Crystal; Space group; Case; Method; Remark; Result
gas-phase oxidative addition Ru(cod)(CO)2 + CH3CH2I → Ru(C2H5)(cod)I(CO)2; -; cod: 1,5-cyclooctadiene; ωB97X-D3(BJ); -; "ΔS‡ (298 K, 1 bar, singlet path, vs. separated reactants) -196.0 J/(mol K); ΔZPE‡ (singlet, relative to separated reactants) 1.8 kJ mol⁻¹"
bilayer of GaSe-type Ga2SSe (Se-Ga-Ga-S from the bottom) on PtSe2 in AbC AccA stacking; -; site order bottom to top, uppercase = anion, coherently strained layers; r2SCAN+rVV10; not checked against measurements; "interlayer distance between facing atomic planes 3.209 Å; electrostatic potential difference (vacuum above minus vacuum below) -16.1 mV; interlayer shear phonon frequency with the layers treated as rigid 14.1 cm^-1; rigid-layer LBM frequency 24.6 cm^-1; transferred electron density Δn (bottom layer → top layer) -5.74 ×10¹² cm⁻²"
zircon (ZrSiO4); -; aluminum interstitial defect (Al_{i}); r2SCAN meta-GGA; this charge state isn't settled; "Bader charge on Al for defect charge state q = -1 2.56 e; Bader charge on Al for defect charge state q = -3 2.52 e"
Ce-doped MgZnO2 (Pmc2₁) with 3.12% of the Mg sites replaced by Ce (6.6×10²⁰ cm⁻³); -; chemically ordered alloy, periodic neutral impurities, r2SCAN lattice of the undoped host, spin-orbit coupling neglected; LAK on r2SCAN geometries; "not checked against measurements; one dopant per cell can't show mixed charge states"; number of free electrons donated by each dopant atom 1
vapour-phase abstraction Al(CH3CH(CH3)O)(CH3)2 + O → Al(CH3C(CH3)O)(CH3)2 + OH; -; -; ωB97X-D3(BJ); -; "Δ_rS(298 K, 1 bar) 28.6 J/(mol K); zero-point energy difference (products minus reactants) -14.6 kJ mol⁻¹"
HfO2:Mg (Pca2₁, 6.25% cation-site substitution, 3.12% of O sites vacant for charge balance); -; (111) film, in-plane biaxial strain +2%, a single quasi-random Hf30Mg2O62 configuration, best (lowest) unconstrained path found for reversing P in 32 f.u.; r2SCAN+rVV10; -; "transition-state volume per cation 33.52 Å3; calculated VBM–CBM gap (at the transition state) 4.62 eV"
a Si vacancy with added 2 H near the interface of HfO2/SiO2 on Si(001); -; 3.0 Å into the Si from interface 1, the upper (001) face of Si against SiO2; HSE06 hybrid DFT; "one site in one model; not checked against measurements"; "E_bind(2 H) referenced to free atoms, positive for binding, q = -2 for both initial and final states 5.54 eV; binding energy relative to 2 free H atoms (positive if bound), Fermi level at the CBM of Si 5.85 eV"
gaseous SnHI3; -; name: hydridotriiodotin; binary-encounter-Bethe (BEB) theory on G0W0 levels//ωB97X-D3(BJ); not checked against measurements; "k_ion (Maxwellian electrons, k_BT = 2 eV) 1.1e-15 m³/s; k_ion (Maxwellian electrons, k_BT = 3 eV) 8e-15 m³/s; k_ion (Maxwellian electrons, k_BT = 5 eV) 4.5e-14 m³/s; k_ion (Maxwellian electrons, k_BT = 10 eV) 1.9e-13 m³/s"
Ga2O3 with an amorphous structure; -; "O atom (bonded to 3 Ga; 2.46 Å from the defect) at interstitial H (charge -1; as H on metal; nearest metals Ga at 1.6 Å, Ga at 1.8 Å, Ga at 3.3 Å, Ga at 3.3 Å and Ga at 3.4 Å)"; r2SCAN meta-GGA; "not checked against measurements; a learned potential made the glass; usually not the lowest form at this charge; without the cell's charged background, about 0.2 eV higher per unit of positive charge; with the core hole its sign may differ"; "initial-state oxygen 1s core-electron binding energy minus its mean value in the film without defects 0.20 eV; O 1s binding energy shift without final-state effects, relative to the same atom in the absence of the defect -0.10 eV"
Al2Au; Fm-3m, no. 225; freestanding 1.06-nm-thick (110)-oriented thin film, 5-atomic-layer film with current flowing along [1-10] at 300 K; RPBE on rescaled r2SCAN geometries; not checked against measurements; "ballistic conductance per unit width for a Fermi level shift of -0.2 eV 10.1 G₀/nm; ballistic conductance per unit width for a Fermi level shift of -0.1 eV 9.97 G₀/nm; ballistic conductance per unit width for a Fermi level shift of +0.1 eV 8.47 G₀/nm; ballistic conductance per unit width for a Fermi level shift of +0.2 eV 8.06 G₀/nm"
amorphous oxide with a metal composition of In:Ga:Zn = 4:1:1; -; metal atom (of those within 4 Å) whose 1s level changes most at an O vacancy (charge +2); LAK on r2SCAN geometries; "such values missed their lab check; a learned potential made the glass; some sites include a lasting rearrangement of the glass"; "magnitude of the ⁶⁷Zn quadrupole coupling constant C_Q, averaged over 7 sites where the metal is Zn 33.1 MHz; min abs(C_Q) of ⁶⁷Zn over 7 sites where the atom is Zn 17.6 MHz; maximum magnitude of the ⁶⁷Zn quadrupolar coupling constant C_Q over 7 sites where that atom is Zn 53.2 MHz; ⁶⁷Zn C_Q magnitude std. dev. (1σ, 7 Zn sites) 14.2 MHz"
aqueous conversion of [MoO2(C7H4O3)(OH)(H2O)]⁻ (distorted octahedral, singlet, ligand bound by 1 carboxyl O and 1 phenolic O) to [MoO2(C7H4O3)(OH)]⁻ (trigonal bipyramidal, singlet, ligand bound by 1 carboxyl O and 1 phenolic O); -; "balanced by liquid water; ligand, in any protonation state: salicylate"; ωB97M-V/SMD//B3LYP-D4 with no outer waters; not checked against measurements; standard Gibbs energy change (ΔG°, 25 °C) -3.6 kJ mol⁻¹
cubic Y2O3; Ia-3; Zr on Y's site next to a vacancy of O, in its lowest form at each charge; HSE06 hybrid DFT; not checked against measurements; "relaxation volume ΔV_rel of the +1 charge state, Fermi energy at the valence band edge -5.6 Å3; relaxation volume of the defect with charge +1, electron chemical potential at the CBM -1.0 Å3; lowest (most negative or least positive) strain derivative of the formation energy among defect orientations, (001) biaxial tension, charge state +1, Fermi level at the valence band maximum 51 meV/%; (dE_f/dε_∥)_max over orientations, (001) biaxial strain, tension positive, q = +1, E_F = E_VBM 58 meV/%; strain sensitivity of the defect formation energy under [110] uniaxial tensile stress, signed minimum over orientations (q = +1, Fermi level at VBM) 1 meV/%; max. dE_f/dε over orientations (uniaxial stress ∥ [110], tensile ε > 0, q = +1, E_F = E_VBM) 40 meV/%"
amorphous HfO2 film surface carrying 6.7 fluorine atoms per nm²; -; ligand transfer F* + Al(C2H5)3 → C2H5* + AlF(C2H5)2, which hands C2H5 to a top Hf atom (originally bonded to 5 F and 1 O), 1.19 nm² surface cell; HSE06-D3(BJ)//r2SCAN+rVV10; "not checked against measurements; one patch of a glass that a learned potential made; the surface is metastable, as it has a lower form"; "energy of the most stable bound configuration located relative to reactants at infinite separation -2.14 eV; ΔE_r from the lowest-energy bound state found to the separated products 2.25 eV"
bare Cu(111); -; "Mo atom (in Cl3Mo; bonded to 3 Cl, and to 4 Cu of the surface) of the adsorbed product of the step MoCl4* → MoCl3* + Cl* (earlier: MoCl5 dissociates at its bond to Cl), coverage 1.14 per nm²"; PBEsol ΔSCF on r2SCAN+rVV10 geometries; "its lab check passed, but had no case like this; its calibration, in a metal, may not carry over; the product may have lower forms; about the mean of a spin-split line; less sure for a transition metal in a compound"; Mo 3d5/2 core-level binding energy (CLBE, Fermi-level reference, aligned to one measured peak) 228.03 eV
Si(100)-(2×1) surface with all dimers doubly occupied by Br (one per dimer atom); -; one impact of a neutral 50 eV Ar atom, 75° off-normal incidence, trajectory 1.18 Å from Br sitting 2.1 Å above the top and 0.66 Å from Br sitting 2.1 Å above the top, 0 K substrate, depths referenced to the uppermost host atom, positive downward, negative above it; r2SCAN molecular dynamics; one trajectory, not a mean; "E_kin of the projectile at 0.8 fs 50.02 eV; E_kin of the projectile at 5 fs 50.03 eV; E_kin of the projectile at 9.2 fs 50.04 eV; E_kin of the projectile at 13.4 fs 50.05 eV; E_kin of the projectile at 17.6 fs 50.07 eV; E_kin of the projectile at 21.7 fs 50.06 eV"
cleavage of the Si–N bond of the silicon nitride cluster model Si(NH2)2(OH)-NHSiH3 by H3PO4 in aqueous solution; -; associative path, 1 extra explicit water, 1 M etchant; LC-ωPBE-D3(BJ)/SMD//B3LYP-D4; this method missed its lab check; Gibbs free energy of the product complex relative to the separated reactants at 25 °C -64.8 kJ mol⁻¹
ZnGaInO4; P2/m, no. 10; indium-site hafnium complexed with a fluorine interstitial defect (Hf_{In}–F_{i}), with an ordered cation distribution, In sublattice site surrounded by 6 O at 2.19 Å on average, net spin moment 1 μB when the charge is +1 and 0 μB when it is 0, in a metastable geometry when it is 0; r2SCAN meta-GGA; this method missed its lab check; "(0/+) charge transition level above the VBM 0.36 eV; (0/+) charge transition level below the CBM 1.43 eV"
bilayer of GaSe-type GaInS2 (S-Ga-In-S from the bottom) on HfSe2 midway between AbC AccA and AbC BaaB stacking; -; site order bottom to top, uppercase = anion, coherently strained layers; HSE06-D3(BJ) on r2SCAN+rVV10 geometries; "not checked against measurements; sensitive to the layer spacing, which this method didn't relax"; energy relative to AbC AccA stacking 27.11 meV per unit cell
shorted metal-ferroelectric-metal structure of Pca2_1 Hf0.5Zr0.5O2(001) with O-terminated RuO2(100) as top and bottom electrodes; -; 8 cation planes thick, ordered alloy, rutile RuO2 strained to fit the film, abrupt single-domain model, polarization counted from cubic fluorite, with 1 O removed for each outermost cation at its top interface, polarized toward the top interface, planes counted from the interface that the polarization points away from; r2SCAN+rVV10; "not checked against measurements; an electrode reconstructed"; "out-of-plane polar cation–anion displacement in cation layer 2 0.19 Å; out-of-plane polar cation–anion displacement in cation layer 3 0.23 Å; out-of-plane polar cation–anion displacement in cation layer 4 0.23 Å; out-of-plane polar cation–anion displacement in cation layer 5 0.24 Å; out-of-plane polar cation–anion displacement in cation layer 6 0.24 Å; out-of-plane polar cation–anion displacement in cation layer 7 0.24 Å"
Zn on Hf's site near the interface of amorphous HfO2 on amorphous In3GaZn2O8; -; 2.0 Å into the amorphous HfO2 from interface 1, at a site bonded to 8 O; HSE06 hybrid DFT; "one site in one model; includes a wider rearrangement of the stack; involves a charge at which the stack's own anions bond to each other; not converged with the cell's size; this method missed its lab check"; "thermodynamic charge-state transition energy (0/-2) measured from the valence band top of amorphous HfO2 1.97 eV; CTL (0/-2) depth below the a-HfO2 CBM 3.58 eV"
the aqueous reaction HF + Hf(OH)3(OHfF3) → HfF4 + Hf(OH)4; -; undissociated molecules at 1 mol/L in pure water, no explicit solvent; LC-ωPBE-D3(BJ)/SMD//B3LYP-D4; "checked against only a few measurements; the continuum hydrates HF too weakly"; Gibbs free energy of reaction at 25 °C -33.6 kJ mol⁻¹
one Ar atom on free-standing pristine monolayer 1H-WSe2; -; -; transition-state theory on HSE06-D3(BJ) on r2SCAN+rVV10 geometries; "not checked against measurements; bonds of the sheet break open; new bonds form within the sheet; assumes that the spin changes freely; rough, by a factor of ten or more; no tunnelling"; "log10(k/s⁻¹) for crossing the permeation barrier, per pore, from the gas at 1 bar and 25 °C -160.9; log10(k/s⁻¹) for crossing the permeation barrier, per pore, from the gas at 1 bar and 400 °C -68.0"
amorphous Si3N4 at surface coverages of 4.3 nm⁻² for NH2 and 4.3 nm⁻² for NH; -; "band of the symmetric N-C stretch of CH3 bonded to N (mixed with the rock of CH3 bonded to N; the higher in wavenumber of 2 such; 2 modes per cell) at the reacting site after the step N-H* + Hf(NMe2)4 → N-Hf(NMe2)3* + HNMe2, cell area 1.2 nm²"; DFT (PBEsol); "one small patch, and a learned potential made the glass; the product may have lower forms"; average interatomic distance in the bonds that stretch 1.444 Å